DFT results

zinc-blende gallium monoarsenide (space group #216), Ga-site vanadium
functional: DD-RSH-CAM
distance from the V atom to its nearest neighbour, As (charge 0): 2.46 Å
displacement of the V atom from the lattice site (charge 0): 0.09 Å
distance from the V atom to its nearest neighbour, As (charge -1): 2.50 Å
displacement of the V atom from the lattice site (charge -1): 0.11 Å